Computed values

clean rutile SnO2(110) surface, ligand transfer O* + PF5 → O-PF4* + F*, which hands F to a top Sn atom (originally bonded to 5 O), A = 1.29 nm² per surface cell
functional: r2SCAN+rVV10
remark: sensitive to the slab's thickness; the saddle may be that of another motion
r(F-Sn) at the TS, bond formed: 1.94 Å
r(P-O) at the TS, bond formed: 1.67 Å
phosphorus-fluorine distance in the transition-state geometry, for the bond that breaks: 2.74 Å
lower bound on the imaginary frequency of the transition state: 46 1/cm